First-principles data

Li2 O6 Ti1 W1 (#123) by r²SCAN+rVV10 → theoretical band gap 0.59 eV
C4 Hf1 Nb2 Ta1 (#12) by DFT-PBEsol → density of states within about 0.2 eV of the Fermi level 0.313 states/eV per atom